Within TASK, an N dangling bond (backed by three Ga) with added F near the interface of HfO2 on GaN(0001) (1.2 Å into the GaN from interface 2, the N face, (000-1), of GaN against HfO2) (remark: one site in one model; one charge is only metastable; a lower structure may be missing; the passivant also bonds to other atoms; the passivant doesn't stay bonded at the defect; the defect moves or rebonds away from this site; the same calculation in HSE06 missed its lab check) is found to have a trap energy ET − EV for the 0/-1 transition, with respect to the GaN valence band of -0.33 eV.
The reaction Sn (adatom) + In (top layer) → Sn (top layer) + In (adatom) (incorporation of an adatom) on clean (110) face of InAs (cell cross-section 1.57 nm² parallel to the surface) was studied in r2SCAN+rVV10 (remark: not checked against measurements), where its incorporation energy (negative if favourable) equals -0.43 eV.
interstitial H near the interface of orthorhombic HfO2(100) on amorphous SiO2 (1.9 Å into the amorphous SiO2 from interface 1, bonded to 1 O at charge +1, bonded to 1 Si at charge -1, Fermi level at the VBM of orthorhombic HfO2, against H2 molecules) was studied in r²SCAN (remark: one site in one model; the H stays a proton, with its electrons on the stack's own atoms; not checked against measurements), where its formation energy for a defect charge of 0 equals 1.77 eV.
gaseous AlMe2(NHMe) (name: dimethyl(methylamido)aluminium) was studied in binary-encounter-Bethe (BEB) theory on G0W0 levels//ωB97X-D3(BJ) (remark: not checked against measurements), where its total electron impact ionisation cross-section at 70 eV equals 15.6 Å², its total electron impact ionisation cross-section at 100 eV equals 14.9 Å², its total electron impact ionisation cross-section at 200 eV equals 11.6 Å², its total electron impact ionisation cross-section at 500 eV equals 6.65 Å² and its total electron impact ionisation cross-section at 1000 eV equals 3.99 Å².
Within r2SCAN on HSE06 geometries, Ga on Si's site next to interstitial Mn in diamond cubic Si (space group Fd-3m) (charge +1, spin 5/2, about C3v symmetry, nucleus: Si with 4 Si at 2.36 to 2.42 Å and 1 Mn at 2.82 Å, 2.82 Å from the atom with the most spin, mean of 3 alike) is found to have a net unpaired spin inside the atomic Voronoi polyhedron of 0.038 electrons.
An O atom (bonded to 4 In; to 3 In without the defect; 3.23 Å from the defect) at an O vacancy holding one H (charge +1; as H on metal; the missing O was bonded to 4 In; nearest metals In at 2.2 Å, In at 2.3 Å, In at 2.3 Å, In at 2.4 Å and In at 3.6 Å) in amorphous ternary oxide containing indium and gallium in a mole ratio of 3 to 1 was studied in HSE06 on r2SCAN geometries (remark: such values missed their lab check; a learned potential made the glass), where its ¹⁷O quadrupolar coupling constant C_Q equals 1.15 MHz.
the polar Pca2₁ phase of Hf0.5Zr0.5O2 with 6.25 cat.% Y and 6.25 cat.% Ta ((001) epitaxial film, biaxial strain of 0%, alloy modelled by one Hf14Zr14Y2Ta2O64 SQS, spatially uniform switching via a tetragonal structure) was studied in GGA-PBEsol (remark: the same calculation in r2SCAN+rVV10 missed its lab check; real films switch at far lower fields), where its intrinsic coercive field for forward switching, from the steepest slope of the energy path equals 13.7 MV/cm and its backward intrinsic coercive field (maximum-slope estimate from the switching path) equals 11.7 MV/cm.
Mo on the Cd site (Mo_Cd) in zinc-blende CdTe (spin magnetic moments of 2 and 3 μB in charge states +2 and +1, respectively) was studied in r2SCAN + one-dimensional multiphonon theory with HSE06 coupling (remark: from an extrapolated curve; other routes probably dominate; such values missed their lab check badly, and real capture can be far faster), where its electron trapping cross-section at 300 K, direct multiphonon mechanism, trap charge +2 before capture equals 5e-19 cm².
The ligand transfer F* + Sn(acac)2 → acac* + SnF(acac), which hands acac to a top Zr atom (originally bonded to 5 F and 3 O) on F-covered monoclinic ZrO2(-111), 18.0 F atoms/nm² (simulation cell with a 1.33 nm² cross-section parallel to the surface) was studied in rev-vdW-DF2//r2SCAN+rVV10 (remark: not checked against measurements; the starting site has a lower form; the surface is metastable, as it has a lower form), where its energy of the deepest minimum found relative to the separated reactants equals -2.18 eV and its reaction energy from the deepest bound state found to the separated products equals 1.60 eV.
wurtzite ZnO with Ga on 8.33% of the cation sites and compensating vacancies on 4.17% of the cation sites (stress-free, one quasi-random Zn42Ga4O48 cell, uniform polarization reversal through the layered hexagonal structure) was studied in HSE06 on r2SCAN+rVV10 geometries, where its calculated energy gap (at the transition state) equals 2.65 eV.
Within optB88-vdW//rev-vdW-DF2, the reaction Ni(tmeda)Cl2* → NiCl2* + tmeda* on Ni/Si-terminated NiSi(111) precovered with 2.6 Si per nm² (1.54 nm² cell, tmeda: tetramethylethylenediamine) (remark: the same calculation in rev-vdW-DF2 missed its lab check on clean surfaces' barriers; an adsorbed state may be short-lived; the saddle has no imaginary mode on a rigid slab; the surface itself rearranges; DFT didn't follow the whole path; further bonds break past the saddle) is found to have a forward barrier Ea,fwd, referenced to the adsorbed reactant of 0.62 eV.
An In atom (bonded to 6 O; 2.91 Å from the defect) at interstitial H (charge +1; as a hydroxyl; nearest metals Zn at 2.4 Å, Zn at 2.4 Å, Zn at 2.4 Å, Zn at 2.6 Å and In at 2.7 Å) in a-InGaZnO (In:Ga:Zn = 1:1:4) was studied in LAK on r2SCAN geometries (remark: such values missed their lab check, which had only other elements; a learned potential made the glass; includes a lasting rearrangement of the glass), where its ¹¹⁵In nuclear quadrupole coupling constant (C_Q) equals 346 MHz.
The reaction O-SnMe3* + H2O → O-SnMe2(OH)* + CH4 (co-reactant's ligand exchange; following O-H* + SnMe4 → O-SnMe3* + CH4; the grafted Sn is bonded to one O of the surface) on β-phase Ga2O3(010) surface after hydroxylation, with areal densities of 5.8 nm⁻² for terminal OH and 5.8 nm⁻² for bridging OH (cell cross-section 1.37 nm² parallel to the surface) was studied in transition-state theory on r2SCAN+rVV10 (remark: this method missed its lab check on barriers), where its decadic logarithm of the rate per available site in 1/s, from the gas phase over the barrier, at 1 Torr and 200 °C equals -2.7, its decadic logarithm of the rate per available site in 1/s, from the gas phase over the barrier, at 1 Torr and 300 °C equals -2.1, its decadic logarithm of the rate per available site in 1/s, from the gas phase over the barrier, at 1 Torr and 400 °C equals -1.6, its log10[k(100 °C)/s⁻¹], starting from the adsorbed state equals -4.5, its log10[k(200 °C)/s⁻¹], starting from the adsorbed state equals -1.0 and its log10[k(300 °C)/s⁻¹], starting from the adsorbed state equals 1.3.
the aqueous cleavage of the Si-N bond of SiCl(OH)2-NHSiH3 (a cluster model of nitride with leftover Cl) by OH⁻ with N(CH3)4⁺ (3 extra explicit H2O, [preassociated etchant] = 1 M, associative mechanism) was studied in LC-ωPBE-D3(BJ)/SMD//B3LYP-D4 (remark: this method missed its lab check; ωB97M-V's Si-N barriers are far below those from measured etch rates), where its effective activation Gibbs energy at 25 °C (maximum rise above the lowest preceding minimum, reactants included) equals 68.0 kJ mol⁻¹ and its log10(k_Eyring/s⁻¹) per bond at 25 °C with 1 mol/L pre-associated etchant equals 0.9.
Li on the Mg site adjacent to Na on the Mg site (Li_Mg–Na_Mg) in rock-salt MgO (charge -1, spin 1/2, about Cs symmetry, nucleus: Mg with 6 O at 2.03 to 2.12 Å, 2.11 Å from the atom with the most spin) was studied in r2SCAN on HSE06 geometries (remark: HSE06, which gave the structure, may spread the hole too far), where its magnesium-25 quadrupole coupling constant eQV_zz/h equals -2.26 MHz and its net unpaired spin inside the atomic Voronoi polyhedron equals 0.000 electrons.
Within r²SCAN, Zr migration by the interstitial mechanism in hexagonal La2O3 (space group P-3m1) (path: the lowest for long-range travel within one plane, charge +2) (remark: a rival form or path lies close; the supercell may bias an open shell's anisotropy; not checked against measurements) is found to have a strain derivative of the migration barrier for biaxial strain in the (001) plane (tensile positive) of 270 meV/%, a smallest signed change in migration barrier per unit tensile strain over all orientations, uniaxial stress along [100] of 9 meV/% and a highest change in migration barrier per unit tensile strain over all orientations, uniaxial stress along [100] of 85 meV/%.
diffusion of the pair of substitutional S and a vacancy on Al sites along the Σ3 (111)[1-10] symmetric tilt grain boundary in CsCl-type NiAl was studied in GGA-PBEsol (remark: not checked against measurements; the defect's lowest form includes an antisite, and might come apart), where its E_seg relative to the same defect in bulk NiAl (negative = bound) equals -0.45 eV.
Within r²SCAN, Si at a Σ = 13 (431)[-111] symmetric tilt GB in face-centred cubic Cu (most open Cu substitutional site, solute coverage 1/0.98 nm⁻²) (remark: this method missed its lab check) is found to have an impurity segregation energy with respect to the substitutional position in bulk Cu (negative = attractive) of 0.10 eV.
An O atom (bonded to 4 In; 2.94 Å from the defect) at an O vacancy (charge 0; the missing O was bonded to 4 In; nearest metals In at 2.0 Å, In at 2.0 Å, In at 2.5 Å, In at 2.6 Å and In at 3.3 Å) in amorphous ternary oxide containing indium and zinc in a mole ratio of 2 to 1 was studied in HSE06 on r2SCAN geometries (remark: such values missed their lab check; a learned potential made the glass; it may ionize in a larger cell; includes a lasting rearrangement of the glass), where its ¹⁷O quadrupolar coupling constant C_Q equals 2.30 MHz.
Within ωB97M-V//ωB97X-D3(BJ), the silyl-transfer reaction IrCl(CO)3 + Si2Cl6 → Ir(SiCl3)(CO)3 + SiCl4 in the gas phase (remark: not checked against measurements) is found to have an enthalpy change from reactants to products at 298 K of -81.3 kJ mol⁻¹, a reaction Gibbs free energy (T = 100 °C, p = 1 bar) of -78.7 kJ mol⁻¹, a reaction Gibbs free energy (T = 200 °C, p = 1 bar) of -78.5 kJ mol⁻¹, a reaction Gibbs free energy (T = 300 °C, p = 1 bar) of -78.4 kJ mol⁻¹ and a reaction Gibbs free energy (T = 400 °C, p = 1 bar) of -78.3 kJ mol⁻¹.
Within DD-PBE0 on HSE06 geometries, Mn on the Al site (Mn_Al) in wurtzite AlN (charge +1, spin 3/2, about Cs symmetry, nucleus: Al with 4 N at 1.87 to 1.94 Å, 3.11 Å from the atom with the most spin, mean of 2 alike) is found to have a ²⁷Al nuclear quadrupole coupling constant (NQCC) of 4.58 MHz and a net unpaired spin inside the atomic Voronoi polyhedron of 0.007 electrons.
Within GGA-PBEsol, a single W adatom on two layers of pseudomorphic Ru on Pt(111) (remark: not checked against measurements; the added element's arrangement is assumed) is found to have an activation energy for adatom hopping along the easiest direction of 0.641 eV.
Within ωB97M-V//ωB97X-D3(BJ), the gas-phase dissociation Sn(hmds)(OH)⁻ → Sn(hmds) + OH⁻ (hmds: bis(trimethylsilyl)amido) (remark: not checked against measurements) is found to have a ΔE_diss(0 K) of 3.19 eV.
An N atom (in C4H12N2Sb; bonded to 2 C and Sb; one of 2 alike) of the adsorbed product of the step N-H* + Sb(NMe2)3 → N-Sb(NMe2)2* + HNMe2 on β-Si3N4(0001) (6.0 NH2/nm², 6.0 NH/nm²) (adsorbed at an areal density of 0.67/nm²) was studied in PBEsol ΔSCF on r2SCAN+rVV10 geometries (remark: not checked against measurements; the product may have lower forms; less sure, as electrons probably drifted into a level that the hole pulls down), where its core-level N 1s binding-energy shift (relative to N bonded to 2 C and Sb in gaseous Sb(NMe2)3) equals -1.07 eV.